r2SCAN meta-GGA predicts that Cu2InMg (P63/mmc) has a lattice constant a of 4.385 Å, a lattice constant c of 7.907 Å, a density of 6.714 g/cm³, a mean distance to the nearest neighbour of 2.585 Å and a shortest distance between two atoms of 2.503 Å.
r2SCAN meta-GGA predicts that Al4CoFe2 (I4/mmm) has a lattice constant a of 5.623 Å and a lattice constant c of 5.672 Å.
r2SCAN meta-GGA predicts that Co(Ru) in PdRh2Ru (P4/mmm) (1 in 8) has a lattice constant a of 2.692 Å, a lattice constant c of 7.673 Å, a mean distance from the doped site to its 12 nearest neighbours of 2.642 Å and a change in volume per atom of -0.395 %.
r2SCAN meta-GGA predicts that AuBiPdPt (F-43m) has a lattice constant a of 6.652 Å.
r2SCAN meta-GGA gives Si(Ga) in Cu3GaSc2 (R-3m) (1 in 4) a lattice constant a of 5.069 Å, a lattice constant c of 12.22 Å, a mean distance from the doped site to its 6 nearest neighbours of 2.476 Å and a change in volume per atom of -0.976 %.
r2SCAN meta-GGA gives ordered Cd0.2Hg0.8Se0.4Te0.6 (R3m) a lattice constant a of 4.545 Å, a lattice constant c of 55.53 Å, a density of 7.298 g/cm³, a mean distance to the nearest neighbour of 2.756 Å and a shortest distance between two atoms of 2.673 Å.
r2SCAN meta-GGA predicts that Na(Cu) in 3R-copper indium oxide (1 in 13) has a lattice constant a of 3.306 Å, a lattice constant c of 17.46 Å, a mean distance from the doped site to its 2 nearest neighbours of 2.074 Å and a change in volume per atom of 0.724 %.
r²SCAN+rVV10 gives ClSTl3 (C2/m) a lattice constant a of 12.25 Å, a lattice constant b of 4.060 Å and a lattice constant c of 12.13 Å.
r2SCAN meta-GGA predicts that Ni8W (I4/mmm) has a lattice constant a of 7.468 Å, a lattice constant c of 3.536 Å, a density of 11.00 g/cm³, a mean distance to the nearest neighbour of 2.480 Å and a shortest distance between two atoms of 2.473 Å.
r2SCAN meta-GGA predicts that LuSn2 (Cmcm) has a lattice constant a of 4.332 Å, a lattice constant b of 16.18 Å, a lattice constant c of 4.282 Å, a density of 9.124 g/cm³, a mean distance to the nearest neighbour of 3.037 Å and a shortest distance between two atoms of 2.964 Å.
r2SCAN meta-GGA gives Au(Ir) in IrMg4Zn (I4/m) (1 in 10) a lattice constant a of 6.484 Å, a lattice constant c of 10.98 Å, a mean distance from the doped site to its 10 nearest neighbours of 2.768 Å and a change in volume per atom of 0.576 %.
r²SCAN+D3(BJ) gives Sb substituting for S (next to 3 Sn) in VSn3S4Se4 (P2/m) (1 in 8) a lattice constant a of 6.377 Å, a lattice constant b of 3.780 Å, a lattice constant c of 12.11 Å, a mean distance from the doped site to its 3 nearest neighbours of 2.806 Å and a change in volume per atom of 3.213 %.